Relaxed structures from a DFT study of interstitial H at the perfect screw dislocation in InP (F-43m)

They can include metastable forms and reference structures, such as a clean host or a free molecule. Learned potentials proposed many of the starting structures, and made any amorphous part.

The defect in the dipole's cell (HIn288P288, charge +1), relaxed in r2SCAN:
577
Lattice="22.1075 -20.4519 2.0873 21.4886 20.4519 -2.0897 0 0 16.707" pbc="T T T"
In 31.325 10.646 -1.032
P 14.403 9.717 -0.799
P 28.901 9.844 -0.807
In 14.393 7.161 -0.709
P 19.25 6.376 -0.55
P 26.491 6.444 -0.623
P 21.65 9.808 -0.574
In 16.807 10.589 -0.635
In 24.057 10.682 -0.623
P 16.81 13.146 -0.595
In 26.462 14.113 -0.645
In 21.652 7.253 -0.537
P 24.053 13.238 -0.541
In 19.213 14.024 -0.504
P 19.194 16.578 -0.334
In 21.591 17.467 -0.318
In 42.371 0.421 0.026
P 21.497 20.013 -0.021
In 35.34 0.412 0.076
In 6.024 0.499 0.107
P 26.755 -3.788 0.408
In 14.696 -3.075 0.408
P 5.918 3.037 0.415
In 29.178 -2.955 0.515
In 37.476 3.795 0.455
P 35.061 2.909 0.638
P 12.346 -4.047 0.736
In 8.327 3.846 0.677
In 12.286 -6.563 0.815
P 8.33 6.413 0.782
P 31.644 -7.219 0.861
In 32.573 7.225 0.899
P 10.755 9.768 1.018
P 32.554 9.783 1.019
In 10.748 7.203 1.13
P 9.839 -7.25 1.181
P 30.13 6.477 1.225
In 34.065 -6.448 1.273
In 30.062 3.95 1.27
In 13.186 10.548 1.265
In 27.688 10.712 1.305
P 34.038 -3.877 1.384
P 13.228 2.887 1.374
P 15.618 6.331 1.414
P 27.696 13.27 1.408
P 11.147 -0.615 1.518
In 18.023 7.2 1.523
In 25.268 7.293 1.47
P 18.023 9.757 1.467
P 25.277 9.847 1.454
In 20.428 10.633 1.518
In 15.603 13.977 1.493
P 4.945 -3.782 1.643
In 7.343 -2.875 1.563
P 27.697 3.056 1.604
In 15.624 3.774 1.575
P 22.867 6.413 1.559
P 20.423 13.189 1.581
In 22.827 14.067 1.567
In 36.456 -3.068 1.683
P 20.483 2.967 1.723
In 22.874 3.86 1.704
P 22.797 16.619 1.75
In 13.455 0.38 1.998
In 20.571 0.423 2.042
In 27.698 0.53 1.968
P 18.187 -0.47 2.101
P 25.354 -0.412 2.056
In 2.387 0.459 2.083
P 36.402 -0.521 2.158
P 7.238 -0.356 2.172
In 38.8 0.389 2.158
P 20.813 -17.482 2.405
In 23.214 -16.596 2.412
P 23.105 -3.83 2.388
In 18.277 -3.017 2.379
In 25.504 -2.954 2.447
P 15.88 -3.896 2.522
P 38.68 2.933 2.513
In 4.722 3.878 2.521
P 23.187 -14.041 2.563
In 18.353 -13.241 2.604
In 25.595 -13.174 2.643
In 20.746 -9.816 2.612
P 20.732 -7.259 2.556
In 23.139 -6.387 2.566
P 15.938 -14.105 2.709
P 18.336 -10.686 2.665
P 25.593 -10.611 2.671
P 28.008 -7.175 2.724
In 15.893 -6.449 2.662
P 30.456 -3.752 2.73
In 11.036 -3.019 2.695
In 28.002 -9.741 2.814
P 9.552 3.122 2.837
In 33.852 3.782 2.824
In 13.49 -9.857 2.879
P 13.488 -7.305 2.918
In 30.435 -6.349 2.907
P 33.785 6.341 2.945
In 9.484 0.587 3.089
In 31.334 10.671 3.144
P 35.313 -7.354 3.336
In 8.628 -6.328 3.313
P 31.372 3.102 3.305
P 11.986 6.338 3.269
In 28.889 7.313 3.338
In 11.987 3.768 3.389
P 14.397 9.733 3.395
P 28.907 9.862 3.369
P 8.663 -3.756 3.515
In 32.849 -3.101 3.529
In 14.399 7.175 3.478
In 16.807 10.59 3.547
In 26.458 14.104 3.528
P 19.238 6.358 3.63
P 26.486 6.454 3.553
In 21.641 7.242 3.644
P 21.644 9.797 3.605
In 24.05 10.675 3.557
P 16.807 13.147 3.592
P 24.05 13.23 3.635
P 37.706 -3.92 3.738
P 16.846 2.917 3.713
In 26.469 3.909 3.699
In 19.211 14.025 3.68
In 3.708 -2.946 3.779
P 24.088 3.009 3.808
In 19.25 3.801 3.787
In 40.102 -3.027 3.861
P 19.186 16.58 3.856
In 21.583 17.471 3.869
P 21.78 -0.447 4.139
P 28.902 -0.413 4.106
In 16.884 0.381 4.128
In 24.142 0.465 4.108
In 31.089 0.764 4.11
P 14.449 -0.49 4.244
P 40.055 -0.48 4.177
P 3.537 -0.413 4.163
In 42.433 0.423 4.191
In 5.909 0.457 4.247
P 21.491 20.016 4.188
In 35.321 0.414 4.312
P 24.429 -17.448 4.482
In 19.599 -16.638 4.522
P 19.489 -3.876 4.476
In 21.883 -2.992 4.453
In 19.518 -6.429 4.641
P 26.731 -3.791 4.591
In 14.631 -3.034 4.584
P 5.945 3.019 4.595
P 19.564 -14.082 4.679
P 26.805 -14.019 4.737
In 21.972 -13.207 4.659
P 21.959 -10.649 4.703
In 24.369 -9.781 4.746
P 17.114 -7.302 4.735
P 24.358 -7.22 4.675
In 29.145 -2.963 4.728
In 37.467 3.791 4.65
In 14.724 -13.276 4.835
In 17.123 -9.856 4.768
In 26.767 -6.357 4.781
P 33.022 -0.668 4.818
In 29.213 -13.172 4.924
P 14.714 -10.725 4.925
P 29.212 -10.615 4.918
P 12.192 -3.778 4.885
P 35.053 2.912 4.855
In 8.327 3.962 4.899
P 31.644 -7.258 5.041
In 12.231 -6.37 4.984
P 8.317 6.495 4.973
In 32.561 7.225 5.081
In 31.637 -9.822 5.153
P 10.756 9.781 5.2
P 32.549 9.784 5.19
In 10.757 7.219 5.305
P 9.834 -7.216 5.36
In 34.095 -6.587 5.415
P 30.121 6.465 5.395
P 34.162 -4.059 5.502
In 30.068 3.934 5.487
In 13.181 10.57 5.468
In 27.677 10.709 5.481
P 13.21 2.824 5.588
P 15.609 6.308 5.596
P 18.02 9.751 5.647
P 25.271 9.84 5.632
P 27.678 13.26 5.588
In 7.365 -2.92 5.716
P 22.864 6.409 5.737
In 18.016 7.191 5.703
In 25.264 7.288 5.654
In 20.427 10.631 5.696
In 15.594 13.977 5.68
In 22.832 14.071 5.745
P 4.952 -3.797 5.815
In 36.52 -3.088 5.842
P 27.689 3.033 5.774
In 15.61 3.744 5.767
P 20.427 13.188 5.76
P 20.483 2.965 5.898
In 22.876 3.857 5.888
P 22.808 16.625 5.926
In 9.458 0.552 6.041
P 18.183 -0.483 6.198
P 25.309 -0.417 6.226
In 20.56 0.418 6.185
In 27.664 0.494 6.156
P 36.579 -0.549 6.259
P 7.119 -0.414 6.301
In 38.916 0.397 6.307
In 2.39 0.458 6.306
In 13.348 0.343 6.432
In 18.261 -3.026 6.539
P 20.819 -17.485 6.583
In 23.217 -16.602 6.587
P 23.092 -3.837 6.573
In 25.487 -2.953 6.636
P 23.189 -14.047 6.739
P 20.727 -7.263 6.741
In 23.132 -6.393 6.748
P 15.867 -3.91 6.654
P 38.695 2.926 6.688
In 4.72 3.877 6.674
In 18.348 -13.242 6.785
In 25.595 -13.178 6.822
P 25.584 -10.622 6.846
In 20.742 -9.819 6.794
In 15.889 -6.463 6.822
P 15.935 -14.108 6.902
P 18.332 -10.687 6.851
P 27.986 -7.215 6.895
P 30.419 -3.833 6.878
In 13.484 -9.859 7.018
In 27.997 -9.775 6.987
P 13.476 -7.305 7.014
P 9.542 2.987 6.968
In 33.739 3.778 7.025
In 30.407 -6.397 7.081
In 11.041 -3.128 7.127
P 32.974 -0.666 7.056
P 33.769 6.344 7.126
In 31.322 10.65 7.324
P 11.97 6.339 7.444
In 8.606 -6.35 7.503
In 32.853 -3.192 7.478
P 31.318 2.979 7.474
In 11.939 3.773 7.542
In 28.88 7.312 7.509
P 28.895 9.857 7.539
P 35.294 -7.33 7.56
P 11.146 -0.613 7.61
P 14.399 9.721 7.573
P 8.613 -3.793 7.728
P 26.484 6.435 7.728
In 14.392 7.164 7.654
In 16.805 10.59 7.727
In 24.056 10.684 7.736
In 26.462 14.114 7.711
P 19.251 6.373 7.809
In 21.653 7.251 7.824
P 21.651 9.806 7.784
P 16.805 13.147 7.774
P 24.054 13.239 7.816
P 37.692 -3.922 7.943
P 16.881 2.929 7.896
In 26.488 3.883 7.884
In 19.208 14.024 7.857
In 3.721 -2.934 7.951
P 24.091 3.003 7.989
In 19.272 3.822 7.965
P 19.184 16.576 8.034
In 21.582 17.464 8.043
In 40.084 -3.027 8.05
P 28.853 -0.454 8.217
In 35.175 0.326 8.229
P 21.733 -0.441 8.321
In 17.093 0.402 8.302
In 24.112 0.457 8.289
P 14.764 -0.536 8.395
P 40.013 -0.485 8.4
P 3.626 -0.397 8.353
In 42.391 0.418 8.393
In 31.175 0.559 8.437
P 21.49 20.009 8.355
In 6.026 0.5 8.466
In 21.864 -2.987 8.631
P 24.425 -17.446 8.663
In 19.605 -16.633 8.701
P 19.466 -3.87 8.652
In 21.974 -13.211 8.834
In 19.503 -6.425 8.82
P 26.721 -3.817 8.757
In 14.696 -3.075 8.763
P 5.921 3.038 8.772
In 37.41 3.749 8.806
P 19.567 -14.082 8.854
P 26.808 -14.019 8.917
P 21.959 -10.655 8.88
In 17.107 -9.851 8.948
In 24.367 -9.789 8.925
P 17.095 -7.293 8.915
P 24.352 -7.233 8.852
In 29.127 -2.955 8.863
In 14.701 -13.258 9.016
In 26.76 -6.372 8.954
P 35.001 2.829 8.983
In 8.329 3.85 9.033
In 29.21 -13.153 9.136
P 14.688 -10.696 9.102
P 29.214 -10.599 9.109
P 12.346 -4.046 9.089
P 8.332 6.417 9.138
P 31.636 -7.241 9.221
In 12.286 -6.562 9.17
In 31.642 -9.806 9.338
In 32.555 7.238 9.259
P 10.754 9.777 9.379
P 32.553 9.795 9.374
P 9.838 -7.246 9.533
In 10.75 7.211 9.488
In 34.046 -6.432 9.594
In 30.118 3.953 9.59
P 30.116 6.489 9.559
In 13.174 10.594 9.622
P 34.039 -3.862 9.658
P 13.229 2.888 9.73
In 27.69 10.713 9.661
P 15.618 6.334 9.773
In 25.274 7.29 9.825
P 18.023 9.759 9.826
P 25.28 9.845 9.808
P 27.698 13.271 9.762
In 15.579 14.011 9.845
In 7.344 -2.875 9.918
P 11.149 -0.614 9.872
P 27.738 3.01 9.938
In 15.624 3.776 9.932
P 22.872 6.41 9.916
In 18.024 7.203 9.881
In 20.428 10.634 9.875
P 20.421 13.19 9.94
In 22.825 14.066 9.924
P 4.946 -3.782 10
In 36.452 -3.04 10.007
P 20.488 2.965 10.082
In 22.882 3.856 10.066
P 22.794 16.617 10.108
In 27.69 0.444 10.294
P 36.287 -0.505 10.383
P 25.316 -0.422 10.394
In 13.457 0.381 10.353
In 20.568 0.422 10.411
In 2.38 0.457 10.448
P 18.185 -0.471 10.462
P 7.24 -0.355 10.529
In 38.705 0.377 10.464
P 23.092 -3.841 10.741
In 18.277 -3.019 10.738
P 20.816 -17.486 10.764
In 23.216 -16.598 10.769
In 25.49 -2.956 10.8
P 23.185 -14.044 10.919
P 20.724 -7.269 10.911
In 23.13 -6.395 10.921
P 15.88 -3.896 10.878
P 38.654 2.92 10.854
In 4.722 3.879 10.877
In 18.333 -13.261 10.958
In 25.592 -13.178 10.999
P 18.327 -10.702 11.019
P 25.588 -10.618 11.025
In 20.736 -9.827 10.967
In 15.893 -6.449 11.017
P 30.448 -3.777 11.019
In 11.038 -3.017 11.049
P 15.92 -14.138 11.062
P 27.999 -7.19 11.073
In 13.489 -9.855 11.235
In 27.996 -9.747 11.168
P 9.554 3.124 11.192
In 33.785 3.789 11.171
P 13.489 -7.302 11.273
In 30.417 -6.338 11.254
In 31.325 0.583 11.268
P 33.79 6.353 11.289
In 9.487 0.589 11.443
In 31.335 10.676 11.5
P 31.349 3.114 11.639
P 11.986 6.345 11.625
P 35.281 -7.3 11.693
In 8.629 -6.327 11.667
In 32.839 -2.95 11.72
In 11.988 3.774 11.744
In 28.9 7.311 11.686
P 14.39 9.755 11.743
P 28.909 9.863 11.722
In 14.396 7.193 11.828
P 8.666 -3.756 11.869
P 26.498 6.444 11.901
In 16.801 10.608 11.898
In 24.055 10.673 11.911
P 16.793 13.167 11.94
In 26.461 14.1 11.883
In 26.507 3.889 12.004
P 19.243 6.357 11.984
In 21.646 7.241 11.998
P 21.648 9.797 11.959
P 24.053 13.228 11.989
In 19.2 14.036 12.031
P 37.659 -3.884 12.1
In 3.705 -2.949 12.135
P 16.85 2.916 12.067
In 19.253 3.802 12.142
In 40.063 -3.018 12.215
P 24.113 3.007 12.162
P 19.167 16.592 12.204
In 21.569 17.473 12.219
P 29.059 -0.325 12.351
P 39.97 -0.469 12.511
P 3.537 -0.416 12.522
P 21.794 -0.445 12.504
In 16.887 0.381 12.488
In 42.368 0.418 12.542
In 24.162 0.461 12.465
P 21.465 20.019 12.527
P 14.451 -0.489 12.6
In 35.094 0.297 12.579
In 5.908 0.457 12.603
P 24.429 -17.449 12.839
P 19.495 -3.875 12.833
In 21.89 -2.991 12.81
P 32.804 -0.684 12.787
In 19.574 -16.648 12.869
P 26.76 -3.777 12.925
In 14.633 -3.033 12.939
P 5.946 3.02 12.949
P 19.555 -14.091 13.03
In 21.964 -13.21 13.012
P 24.364 -7.216 13.027
In 19.52 -6.428 12.997
In 29.16 -2.844 12.966
In 37.429 3.764 12.991
P 26.807 -14.017 13.092
P 21.958 -10.651 13.057
In 17.125 -9.856 13.122
In 24.369 -9.777 13.099
P 17.117 -7.302 13.089
In 26.775 -6.339 13.125
In 14.721 -13.275 13.185
P 12.193 -3.776 13.239
P 35.032 2.854 13.156
In 29.215 -13.164 13.279
P 14.719 -10.724 13.278
P 29.217 -10.607 13.273
In 12.232 -6.367 13.339
In 8.328 3.966 13.253
P 8.319 6.499 13.327
P 31.646 -7.229 13.39
In 32.562 7.227 13.421
In 31.637 -9.792 13.508
P 32.553 9.787 13.544
P 10.756 9.795 13.552
P 9.835 -7.212 13.715
In 30.096 3.913 13.739
P 30.129 6.459 13.744
In 10.757 7.231 13.658
In 34.08 -6.478 13.778
P 34.088 -3.943 13.825
In 13.177 10.598 13.815
In 27.684 10.701 13.838
P 13.21 2.825 13.94
P 15.61 6.31 13.941
P 27.68 13.254 13.944
In 25.274 7.281 13.996
P 18.02 9.755 13.991
P 25.276 9.835 13.985
In 20.427 10.634 14.045
In 15.584 13.998 14.031
In 7.367 -2.921 14.068
P 27.715 3.059 14.119
In 15.609 3.747 14.116
P 22.871 6.408 14.09
In 18.016 7.195 14.051
P 20.426 13.192 14.105
In 22.832 14.072 14.094
P 4.955 -3.8 14.168
In 36.455 -3.045 14.215
In 22.886 3.856 14.229
P 20.492 2.966 14.251
P 22.808 16.627 14.27
In 27.757 0.516 14.36
In 9.459 0.552 14.393
In 20.574 0.42 14.545
P 18.194 -0.481 14.556
P 36.434 -0.494 14.614
P 25.393 -0.402 14.571
P 7.122 -0.416 14.654
In 38.809 0.384 14.651
In 2.371 0.458 14.652
In 13.346 0.343 14.785
P 20.804 -17.487 14.93
In 23.206 -16.604 14.937
P 23.119 -3.826 14.927
In 18.267 -3.023 14.894
P 15.872 -3.908 15.009
In 25.522 -2.943 14.968
H 33.068 -0.392 15.012
P 38.684 2.928 15.031
In 4.716 3.878 15.025
P 23.187 -14.048 15.091
In 18.34 -13.25 15.137
In 20.744 -9.817 15.147
P 20.736 -7.258 15.095
In 23.143 -6.384 15.099
P 15.93 -14.125 15.25
In 25.594 -13.173 15.174
P 18.335 -10.691 15.204
P 25.588 -10.614 15.198
P 27.997 -7.195 15.245
In 15.892 -6.46 15.175
P 30.416 -3.775 15.197
In 28.001 -9.759 15.338
P 9.542 2.986 15.32
In 33.848 3.781 15.312
In 13.487 -9.856 15.368
P 13.479 -7.302 15.368
In 30.413 -6.349 15.42
In 11.041 -3.129 15.481
P 33.782 6.345 15.467
P 31.358 3.15 15.838
P 11.971 6.339 15.793
P 35.282 -7.298 15.907
In 8.607 -6.351 15.859
In 32.831 -3.177 15.885
In 11.938 3.773 15.893
In 28.896 7.295 15.856
P 11.145 -0.614 15.963
P 8.613 -3.795 16.083
P 16.881 2.93 16.245
In 26.48 3.896 16.201
P 37.672 -3.898 16.293
In 3.721 -2.934 16.299
In 31.003 0.745 16.307
P 24.095 3.005 16.339
In 19.272 3.825 16.311
In 40.07 -3.017 16.405
P 33.042 -0.663 16.438
P 28.85 -0.423 16.607
In 24.165 0.46 16.628
P 14.763 -0.536 16.747
P 39.983 -0.471 16.732
P 3.623 -0.396 16.694
P 21.775 -0.432 16.674
In 17.091 0.403 16.651
P 24.42 -17.445 17.013
In 19.595 -16.635 17.047
P 19.48 -3.862 17.004
In 21.88 -2.98 16.979
P 19.568 -14.081 17.206
In 21.975 -13.207 17.185
P 21.966 -10.649 17.233
P 24.368 -7.218 17.206
In 19.511 -6.418 17.171
P 26.808 -14.016 17.268
In 17.113 -9.845 17.299
In 24.375 -9.778 17.277
P 17.102 -7.287 17.268
In 26.778 -6.353 17.304
In 14.713 -13.249 17.359
In 29.21 -13.147 17.488
P 14.694 -10.689 17.453
P 29.216 -10.591 17.461
In 31.642 -9.791 17.689
